r²SCAN predicts that chlorine trapped by the titanium vacancy in Ti2CN in I4_1/amd (Cl next to 5 Ti and 4 C and 5 N, host C displaced off the lattice sites) has a Cl vibrational energy ħω (lowest of three modes, frozen host lattice) of 29 meV, a ħω_2 of Cl in the frozen host (ω_1 ≤ ω_2 ≤ ω_3) of 45 meV and a highest Cl vibrational frequency ħω in the rigid-lattice approximation of 46 meV.